DFT results

At the WC level, WC-type niobium mononitride (biaxially strained by -2.4% in the (10-10) plane, cell otherwise fixed) shows a theoretical band gap of 0.0 eV. As measured, unstrained NbN (δ, cubic, Fm-3m) has a band gap of 0 eV (a metal, no gap).
According to PBE+D3(BJ), In3GaP4 in Pmm2 (+1.5% biaxial strain in the (001) plane) has a hole mass (harmonic mean over directions) of 0.150 m_e.
At the LDA level, Ti<sub>2</sub>CuAl in P4/mmm shows a density of states within about 0.2 eV of the Fermi level of 0.999 states/eV per atom.
At the PBE level, MnFePtNi9 in P4mm shows a volume of 12 Å³ per atom.
At the MACE-MPA-0 (machine-learned potential) level, Lu<sub>2</sub>TaNbO<sub>8</sub> in P2 ((010) biaxial strain, ε = +2.4%) shows a volume of 12 Å³ per atom.
At the MACE-MPA-0 (machine-learned potential) level, Mg6MnO8 in Fm-3m shows a volume of 10 Å³ per atom.
At the PBE level, MgZnO<sub>2</sub> in P3m1 (biaxially strained by +3% in the (0001) plane, cell otherwise fixed) shows a lowest optical phonon at the zone centre (negative if imaginary) of 136.7 cm⁻¹, a mean electronic relative permittivity of 3.895 and a long-wavelength refractive index (mean over directions) of 1.974.
At the PBEsol level, InGa3O6 in R-3 (R-3 order with 12% unlike pairs) shows an energy relative to the R3 order of 2.430 meV/atom.
According to PBEsol, cubic BZO (-2.4% uniaxial deformation along [110]) has an energy relative to the unstrained cell of 6.590 meV/atom and a uniaxial stress, positive in tension of -5.834 GPa.
According to PBE+U, NbMn<sub>3</sub>P<sub>4</sub>O<sub>16</sub> in Pm has a lattice constant a of 5.060 Å, a lattice constant b of 6.125 Å, a lattice constant c of 10.13 Å and a β of the conventional cell of 91.30 °.
At the SevenNet-0 (machine-learned potential) level, Co3Ni4Cu in P2/m shows a shear modulus (Hill average) of 64.19 GPa, a Young's modulus (Hill average) of 172.9 GPa, a Poisson's ratio (Hill average) of 0.347, a longitudinal speed of sound in a polycrystal of 5.527 km/s, a transverse speed of sound in a polycrystal of 2.678 km/s and an elastic Debye temperature of 402.6 K.
At the r2SCAN level, hexagonal close-packed palladium (strained +2.25% in shear between [1-100] and [0001]) (remark: without LO-TO splitting) shows a highest zone-center phonon of 213 cm⁻¹.